Computed values

According to r2SCAN+rVV10//rev-vdW-DF2, cyclo[CH(SiCl)CHCHCHCH] adsorbed on Ni-terminated δ-Ni2Si(100) (axes b < a < c) (remark: the same calculation in rev-vdW-DF2 missed its lab check; some starts fell apart, so it may be short-lived) has a ΔEf [HCl(g)/SiH₄(g)/CH₄(g)/H₂(g) reference] of 3.02 eV.
At the ωB97M-V//ωB97X-D3(BJ) level, the gas-phase dissociative electron attachment e⁻ + IrCp(C2Me2) → Ir(C2Me2)⁻ + Cp (C2Me2: 2-butyne) (remark: not checked against measurements; a ground state's spin is unsure) shows a thermodynamic threshold energy at 0 K of 4.33 eV.
According to DFT-r2SCAN, an O atom (bonded to 3 In and 1 Zn at 2.07 to 2.44 Å) in a-InGaZnO (In:Ga:Zn = 3:2:1) (defect-free, quenched sample 2) (remark: such values missed their lab check; a learned potential made the glass) has a C_Q(¹⁷O) of 2.92 MHz and a quadrupolar asymmetry of 0.10.
At the HSE06 ΔSCF on r2SCAN geometries level, an O atom (of a hydroxyl; neighbours In at 2.20 Å (which has 4 O), In at 2.24 Å (6 O), In at 2.27 Å (5 O); H at 1.007 Å; 1.01 Å from the defect) at interstitial H (charge -1; as a hydroxyl; nearest metals Zn at 2.3 Å, In at 2.5 Å, In at 2.6 Å, In at 2.8 Å and In at 2.8 Å) in amorphous In-Zn oxide (In:Zn = 1:1) (remark: a learned potential made the glass; metals trap two of the electrons, and in HSE06 such forms are almost never as stable as charge +1; includes a lasting rearrangement of the glass; without the cell's charged background, about 0.2 eV higher per unit of positive charge) shows a ΔEB(O 1s) with respect to the pristine-film O average of 1.10 eV.
According to LAK, F-substituted O site in an a-Al₂O₃ stack with TaN(001) electrodes on both sides and 4.8 more O per square nanometre (8.9 Å from the electrode's outer plane at interface 1, in the amorphous Al2O3, at a site bonded to 3 Al, 8.0×10¹³ per cm²) (remark: one site in one model; includes a wider rearrangement of the stack; a lone defect's would differ; not checked against measurements) has a defect formation energy at the electrode Fermi level, referenced to F₂ and O₂ molecules of 0.92 eV.
At the r2SCAN+rVV10 level, a Pca2_1 ZrO₂ (001) slab in vacuum (6 cation layers) (polar axis c, at +1.5% biaxial strain, with 1 × (OH⁻ added on the positive face and H⁺ added on the negative face) per 27 Å² cell) (remark: the same calculation in HSE06 missed its lab check; sensitive to the arrangement of H; the k-mesh can miss a band edge) shows an IP (bulk VBM, P⁺ surface) of 6.81 eV and a bulk-referenced IP on the negative side of the polarization of 6.60 eV.
According to ωB97M-V/SMD//B3LYP-D4 with no outer waters, [Co(HPO₄)(H₂O)₅]⁺ dissolved in water (octahedral, singlet, ligand bound by 1 phosphoryl O, protonated at phosphoryl O; ligand, in any protonation state: phosphate) has a Co partial atomic charge (IAO) of 1.50 e, an intrinsic atomic orbital (IAO) charge of the HPO₄ ligand of -1.37 e, a mean IAO charge of the aqua ligands of 0.17 e and an IAO charge on the most positive H of 0.452 e.
At the ωB97M-V//ωB97X-D3(BJ) level, the gas-phase dissociation La(tBu)Cl2⁻ → LaCl2 + tBu⁻ (remark: not checked against measurements) shows a dissociation energy at 0 K of 3.66 eV.
At the RPBE on rescaled rev-vdW-DF2 geometries level, one Mo atom filling a single Si vacancy 5.4 Å beneath the Sc-terminated (010) facet of ScSi (axes c < a < b) (remark: the same calculation in rev-vdW-DF2 missed its lab check on pure metals) shows a substitution energy of Mo for Si relative to bulk Mo and bulk Si of 3.09 eV.
At the DD-PBE0 on r2SCAN geometries level, an added ruthenium atom in amorphous SiO₂ with OH/Si = 1/6 (charge -1, Fermi level at mid-gap, mean over cells' lowest sites) (remark: not checked against measurements; the glass is a bond-switching model) shows a solution energy with a gas-phase Ru atom as reference of 1.45 eV.
According to DD-PBE0 on HSE06 geometries, a N antisite on the Si site in beta-Si₃N₄ (charge -2, spin 1/2, about C1 symmetry, nucleus: N with 1 N at 1.43 Å and 2 Si at 1.73 to 1.78 Å, 1.43 Å from the atom with the most spin) has an isotropic ¹⁴N hfcc of -3.54 MHz, a dipolar hyperfine coupling T of ¹⁴N (A∥ = A_iso + 2T) of 3.74 MHz, a quadrupolar coupling constant CQ for nitrogen-14 of 4.18 MHz and a spin-up minus spin-down electron count in the atom's Voronoi cell of 0.065 electrons.
According to HSE06-D3(BJ)//r2SCAN+rVV10 with a CCSD(T) cluster correction, the etch step (*Ge)(*GeH)2GeH + H2O(g) → (*Ge)(*GeH)2Ge(OH) + H2(g) (H2O replacing H) on H-covered Ge(110) with one adatom bound to each topmost Ge (1.36 nm² cell) (remark: r2SCAN+rVV10 missed its lab check on barriers) has an activation barrier relative to the adsorbed reactants of 2.13 eV, a transition-state energy minus the sum of the isolated reactant energies of 2.01 eV, an energy barrier for the back reaction from the adsorbed product complex of 2.02 eV and a largest forward energy span between any two states of the reaction profile, including desorption of 2.13 eV.
At the DFT-r2SCAN level, an O atom (of a hydroxyl; neighbours Ga at 2.02 Å (which has 3 O), In at 2.19 Å (5 O), In at 2.29 Å (7 O); H at 1.043 Å; 1.04 Å from the defect) at interstitial H (charge -1; as a hydroxyl; nearest metals Ga at 2.4 Å, In at 2.7 Å, In at 2.7 Å, In at 2.8 Å and In at 2.8 Å) in a-InGaZnO (In:Ga:Zn = 2:1:1) (remark: not checked against measurements; a learned potential made the glass; metals trap two of the electrons, and in HSE06 such forms are almost never as stable as charge +1; without the cell's charged background, about 0.2 eV higher per unit of positive charge; with the core hole its sign may differ) shows an initial-state O 1s core-level binding energy shift relative to the O average in the defect-free film of 0.29 eV and an O 1s binding energy shift in the initial-state approximation, relative to the same atom without the defect of 0.56 eV.
According to HSE06-D3//r2SCAN+rVV10, HCOOH adsorbed on amorphous Al2O3 with 7.2 OH per nm² (coverage 0.90 per nm², reacted: split into CHO2 (on Al) and H (on O), 1 O-H bond opened) (remark: not checked against measurements; one small patch, and a learned potential made the glass; the surface is metastable, as it has a lower form; other products may be lower) has an adsorption energy of the reacted state relative to the gas-phase molecule (negative if exothermic) of -1.35 eV.
At the transition-state theory with Eckart tunneling on PBE0-D3(BJ)//ωB97X-D3(BJ) level, vapor-phase HCl addition to WOCl₄ producing W(OH)Cl₅ (remark: not checked against measurements; may be far slower at low pressure) shows a log10(k∞/cm³ molecule⁻¹ s⁻¹) at 100 °C of -23.8, a log10(k∞/cm³ molecule⁻¹ s⁻¹) at 200 °C of -21.7, a log10(k∞/cm³ molecule⁻¹ s⁻¹) at 300 °C of -20.2 and a log10(k∞/cm³ molecule⁻¹ s⁻¹) at 400 °C of -19.1.
According to r2SCAN+rVV10, tricarbonyl(trimethylenemethane)ruthenium adsorbed on a full inhibitor layer of trimethoxy(propyl)silane (bound by Si(nPr)(OMe)3 → SiC5H13O2* + CH3O*; 1.7 per nm²) on pristine (100) surface of TiN (1.78 nm² cell) (remark: its electronic state is in doubt) has a min. d(H···H) between adsorbate and inhibitor of 2.16 Å, a precursor Ru height above the top non-hydrogen atom of the undisturbed layer of 2.7 Å and a q_Bader of the adsorbed molecule of -0.04 e.
According to HSE06 on r2SCAN geometries, the (0001) I1 intrinsic stacking fault in GaN [P6₃mc] (remark: not checked against measurements) has a fault energy per unit area of 34.5 mJ/m².
At the ωB97X-D3(BJ) level, the gas-phase reaction Hf(CH3O)(MeCp)2(CH3) + Si(NH2)4 → Hf(MeCp)2(CH3)(NH2) + Si(NH2)3(OCH3) (second reactant: a molecular model of an amino group; surface modeled: silicon nitride) shows a Hf–O bond distance (reacting bond, first reactant) of 1.95 Å, a first-reactant Mayer bond order for the Hf–O bond that undergoes reaction of 1.03, a net charge on the Hf atom in reactant 1 by Hirshfeld partitioning of 0.56 e, a reacting Si-N bond distance in reactant 2 of 1.72 Å, a Mayer bond order of the second reactant's reacting silicon–nitrogen bond of 1.18 and a charge on the silicon centre in the second reactant by Hirshfeld partitioning of 0.46 e.
According to B3LYP-D4/C-PCM, the aqueous cleavage of the Ga-O bond of Ga(OH)F(H2O)-OGa(OH)2(H2O) (a cluster model of Ga2O3) by HF with H3O⁺ (3 further explicit waters, etchant at 1 mol/L, its parts already together, a path on which the metal first binds the new group) (remark: this method missed its lab check; the metal has fewer neighbors than in many solids, so may react far more easily than its film; the metal may hold too few waters; ωB97M-V's barriers on metals are below measured ones; forms with a further bridge, which can be much lower, were left out) has a free energy rise between the two structures that determine the ωB97M-V barrier (25 °C) of 37.8 kJ/mol.
At the PBE0-D3(BJ) level, the gas-phase reaction Si3H8 → SiH3SiSiH3 + H2 (remark: not checked against measurements) shows a reaction enthalpy at 298 K of 236.8 kJ/mol and a ΔrS(298 K, 1 bar) of 127 J/(mol K).
According to RPBE on r2SCAN geometries, Na at an Ta site in a-TaN (mean over sites) (remark: not checked against measurements; a learned potential made the glass; only 1 site gave a value; sites were chosen for an easy hop of the host's atom) has an E_bind to an adjacent Ta vacancy (> 0 for attraction) of -0.13 eV, a hopping barrier to a neighbouring vacant Ta site of 0.09 eV and a ΔQ relative to Ta self-diffusion (ΔEm − Eb, vacancy mechanism, Eb > 0 for attraction) of -0.88 eV.
According to r2SCAN-D4//ωB97X-D3(BJ), dissociative electron attachment to gas-phase POCl₃ yielding Cl⁻ and POCl₂ (remark: not checked against measurements) has a thermodynamic threshold energy at 0 K of -0.01 eV.
At the r2SCAN with semicore states level, an O atom (bonded to 4 Zn at 1.93 to 2.08 Å) in a-InGaZnO (In:Ga:Zn = 1:1:2) (defect-free, quenched sample 5) (remark: such values missed their lab check; a learned potential made the glass) shows a C_Q(¹⁷O) of 1.69 MHz.
According to r2SCAN + SOC, Pd₃Pb₂Te₂ [Pmmn] (r2SCAN structure, axes a < c < b) has an a-axis ρ₀λ figure of merit in the constant-mean-free-path approximation of 30.8 ×10⁻¹⁶ Ω m², a ρλ along the b axis at constant λ of 28.2 ×10⁻¹⁶ Ω m², a ρ₀λ product along c (constant mean free path approximation) of 52.9 ×10⁻¹⁶ Ω m² and a resistivity × mean free path (constant MFP, based on direction-averaged conductivity) of 34.6 ×10⁻¹⁶ Ω m².
According to HSE06 on r2SCAN geometries, a Zn atom (neighbours O at 1.92, 2.04, 2.05 and 2.07 Å; nearest metal Zn at 2.84 Å; 3.98 Å from the defect) at an O vacancy (charge +1; the missing O was bonded to 1 Ga and 2 Zn; nearest metals Zn at 1.7 Å, Zn at 1.8 Å, Ga at 2.5 Å, Zn at 2.7 Å and Zn at 2.8 Å) in amorphous Ga-Zn mixed oxide with a molar Ga-to-Zn ratio of 1:5 (remark: not checked against measurements; a learned potential made the glass; the isotropic part lacks core polarization; this form is never the stable one in HSE06) has an isotropic HFCC of ⁶⁷Zn of 9.4 MHz, a smallest-magnitude principal component of the zinc-67 hyperfine interaction of 9.1 MHz, an intermediate-magnitude principal value of the ⁶⁷Zn hyperfine tensor of 9.4 MHz and a principal value of A(⁶⁷Zn) with the largest magnitude of 9.7 MHz.
According to r2SCAN+rVV10, one Zn atom on free-standing graphene with a divacancy whose 4 rim atoms are each terminated by one H (remark: this method missed its lab check) has a binding energy at the most stable site, relative to the free atom (positive = bound) of 0.18 eV, an ETS − E_free atom for penetration through the sheet of 2.36 eV, an adsorption energy at the most stable site relative to bulk Zn, negative if more stable than the bulk of 1.51 eV, a relative energy of the pass-through transition state (zero: Zn atom in its bulk) of 4.04 eV, an energy at the most stable site relative to an adatom on the pristine sheet of -0.03 eV and an energy of the penetration transition state referenced to the adatom on the pristine sheet of 2.50 eV.
At the ωB97X-D3(BJ) level, gaseous NbEtF4⁻ (doublet, anion of: ethyltetrafluoroniobium) shows a largest F–Nb–F bond angle of 178 degrees.
According to rev-vdW-DF2, the reaction SiIN(CH3)2* → N(CH3)2* + SiI* on Si-terminated TiSi(210) (axes b < c < a) has a length of the breaking N-Si bond in the transition state of 2.83 Å, a magnitude of the imaginary frequency at the transition state in the rigid-slab approximation of 89 cm^-1, a net Bader charge of the adsorbate at the transition state of -0.76 e and an E_ZPE(TS) − E_ZPE(IS) of -0.06 eV.
According to DFT-r2SCAN, AlN [P6₃mc] (wurtzite structure, under a constant hydrostatic tension of 2 GPa, in tension along [2-1-10], other stresses relaxed, stress and strain counted from the hydrostatic state) has a volume change at 15% tensile strain of 4.9 %, a volume change at 17.5% tensile strain of 4.3 %, a volume change at 18.2% tensile strain of 3.7 % and a volume change at 18.8% tensile strain of 2.9 %.
At the r2SCAN+rVV10 level, the reaction O(surface) + 1/2 S2(g) → S(surface) + 1/2 O2(g) on initially bare bixbyite In2O3(111), after replacing 5.1 O per nm² by S (1.78 nm² cell) (remark: not checked against measurements) shows an avg. reaction energy, zero to current coverage of 0.65 eV.
At the optB88-vdW//r2SCAN+rVV10 level, the reaction Si-H* + SiH3Cl → Si-Cl* + SiH4 on Si(110) at 1 ML H coverage (one H on every top-layer Si) (1.25 nm² cell) (remark: not checked against measurements) shows a reaction energy from the separated reactants to the adsorbed products of -0.29 eV, a reaction energy from the separated reactants to the separated products of -0.11 eV and a gaseous product desorption energy of 0.18 eV.
At the r2SCAN+rVV10 level, 1,2,4-triazole adsorbed on 4H-SiC(0001), with one OH on each top Si atom (coverage 1.02 per nm², intact) (remark: an idealized termination) shows an E_def,surf of 0.29 eV, a molecular deformation energy on adsorption of 0.03 eV, an interaction energy between the distorted adsorbate and distorted surface of -0.90 eV and a nonlocal correlation contribution to the adsorption energy (dispersion) of -0.21 eV.